Calculated properties

tetragonal Hf2Si(101) on an orthorhombic ZnSiN2(010) substrate by r2SCAN+rVV10 with HSE06 band edges (remark: this method failed a lab check: a barrier's change between two metals on one substrate) => n-type SBH 2.35 eV, p-type SBH 2.53 eV
cubic SrF2(111)/cubic ZrO2(111) interface by r2SCAN+rVV10 => interface separation energy 0.806 J/m2, shortest interfacial contact distance 2.07 Å, dipole-induced potential shift at the interface -1.03 eV